Calculated properties

| crystal | symmetry | theory | magnetic moment [μB per atom] |
|---|---|---|---|
| AlTi$_{2}$ScO$_{6}$ | R3 | r2SCAN | 0.20 |